First-principles data

Mn<sub>3</sub>MgSeTe<sub>3</sub> in C2, #5
functional: HISS
net magnetization: 0.0 Bohr magnetons per atom

PbH4O2BrCl in Cm
functional: DFT-PBEsol
bulk modulus K: 9 GPa